First-principles data

[rev-vdW-DF2] bare Si(001)-2×1, band of the wag of BH2 bonded to two Ge (one mode per cell) at the reacting site after the step BH3(g) → BH2* + H* (at the two atoms of one dimer (bare Ge and bare Ge)), 2.4 nm² supercell (remark: not checked against measurements; the product may have lower forms): infrared intensity (per cell, field normal to the surface) = 1.6 km/mol
[r2SCAN+rVV10] vacuum-separated Hf0.5Zr0.5O2 (100) slab containing 6 cation planes and constructed from the non-centrosymmetric orthorhombic structure (space group Pca2_1), polarization along c, alternating Hf and Zr planes, 1 O per 26 Å² cell on each surface replaced by 2 Cl each (remark: not checked against measurements): change from the bulk in the spacing between cation layers 1 and 2 (counted from the polarization's positive face) = -1.8 %, change from the bulk in the spacing between cation layers 2 and 3 (counted from the polarization's positive face) = -0.2 %, change from the bulk in the spacing between cation layers 3 and 4 (counted from the polarization's positive face) = -0.2 %, change from the bulk in the spacing between cation layers 4 and 5 (counted from the polarization's positive face) = -0.1 %, change from the bulk in the spacing between cation layers 5 and 6 (counted from the polarization's positive face) = -1.4 %
[r2SCAN+rVV10] single Mo adatom on the Cu(111) surface whose outermost layer is one-quarter Pt (remark: not checked against measurements; the added element's arrangement is assumed): hopping diffusion barrier in the easiest direction = 0.173 eV
[RPBE//r2SCAN+rVV10] α-cristobalite SiO2(101) at a single-silanol coverage of 4.9 groups/nm², etch step (*O)2ZrF2 + HF(g) + H2O(g) → (*O)ZrF3···*OH + H2O(g) (HF adding across the Zr-O back bond, with H2O as the proton's relay; once the site has reacted with 1 HF; Zr in place of the reacting Si atom; the site also has a dative bond to *OH), 1.63 nm² supercell (remark: r2SCAN+rVV10 missed its lab check on barriers): transition-state energy (relative to the separated reactants) = -0.72 eV
[r2SCAN meta-GGA] amorphous In-Zn oxide (In:Zn = 1:5), O atom (bonded to 4 Zn; 2.95 Å from the defect) at an O vacancy holding one H (charge +1; as H on metal; the missing O was bonded to 1 In and 3 Zn; nearest metals Zn at 1.9 Å, Zn at 2.0 Å, In at 2.4 Å, Zn at 2.8 Å and Zn at 3.1 Å) (remark: such values missed their lab check; a learned potential made the glass): quadrupole coupling C_Q of ¹⁷O = 2.02 MHz, field-gradient asymmetry η = 0.62
[HISS] a Ga dangling bond (backed by three N) near the interface of HfO2 on GaN(0001), 0.7 Å into the GaN from interface 1, the Ga face, (0001), of GaN against HfO2, total charge +1, reaction: Ga-H + H on an anion → bare Ga + H2 (remark: one path at one site in one model; not checked against measurements): forward barrier = 0.94 eV, reverse barrier = 0.50 eV, reaction energy (final less initial state) = 0.44 eV
[ωB97M-V//ωB97X-D3(BJ)] gas-phase DEA reaction CHBr + e⁻ → CBr + H⁻ (remark: not checked against measurements; a ground state's spin is unsure): thermochemical threshold energy at 0 K = 2.69 eV
[r2SCAN+rVV10] NH3 adsorption on AlN(10-10) bearing Al–OH and N–H terminations, one per top atom, associative (non-dissociative) adsorption at 1.08 nm⁻² (remark: the surface is metastable, as it has a lower form): shortest hydrogen bond (O-H···N, from the surface's H to the acceptor) = 1.91 Å, largest change in N-H bond length on adsorption = 0.009 Å
[r2SCAN-D4//ωB97X-D3(BJ)] the reactant complex of the gas-phase abstraction InF3 + CH3 → InF2 + CH3F, doublet (remark: not checked against measurements): enthalpy at 298 K relative to the separated reactants = -57.2 kJ/mol
[r2SCAN meta-GGA] amorphous In-Ga-Zn oxide (In:Ga:Zn = 2:1:2), Zn atom (bonded to 4 O; to 5 O without the defect; 2.30 Å from the defect) at an O vacancy holding two H (charge +2; as one H on metal and a hydroxyl; the missing O was bonded to 3 In and 1 Ga; nearest metals Ga at 1.8 Å, In at 2.3 Å, In at 2.5 Å, In at 2.5 Å and Ga at 3.6 Å) (remark: such values missed their lab check; a learned potential made the glass): quadrupole coupling C_Q of ⁶⁷Zn = -11.3 MHz, field-gradient asymmetry η = 0.77
[PBEsol ΔSCF on r2SCAN+rVV10 geometries] bare Ru(0001), N atom (bonded to 3 Ru of the surface) of adsorbed atomic N, coverage 0.99 per nm²: core-level N 1s binding energy (from the Fermi level, calibrated to one measured line) = 397.30 eV
[DD-PBE0 on HSE06 geometries] alpha-Al2O3 (R-3c), interstitial N, charge +1, spin 1, about C1 symmetry, nucleus: O with 4 Al at 1.84 to 2.01 Å, 2.57 Å from the atom with the most spin (remark: a lower, rearranged state exists; the ground state is unsure): isotropic ¹⁷O hyperfine coupling a = -6.81 MHz, axial ¹⁷O hyperfine coupling b (A∥ = a + 2b) = -3.04 MHz, quadrupole coupling eQVzz/h of ¹⁷O = 2.71 MHz, net spin on the atom (in its Voronoi cell) = 0.030 electrons